Computed values

## strontium zirconium trioxide in R-3c, no. 167
r²SCAN results
energy of formation: -3.6 eV per atom
measured: SrZrO3 (Pnma): formation enthalpy -1778.2 kJ/mol (298 K)